First-principles data

[DFT-r2SCAN] MgNiIr2 [C2/m]: quadratic spin-wave dispersion coefficient = 539 meV Å², exchange stiffness constant = 4.2 pJ/m
[DFT-r2SCAN] AgPdCl2F4 [P-1]: quadratic spin-wave dispersion coefficient = 102 meV Å², exchange stiffness constant = 0.31 pJ/m
[DFT-r2SCAN] Ac3NiAl2O9 [P-3m1]: quadratic spin-wave dispersion coefficient = 476 meV Å², exchange stiffness constant = 1.1 pJ/m
[DFT-r2SCAN] Cr5Ir [P4/mmm, #123] (remark: may be wrong, to judge by measurements): quadratic spin-wave dispersion coefficient = 2740 meV Å², exchange stiffness constant = 42 pJ/m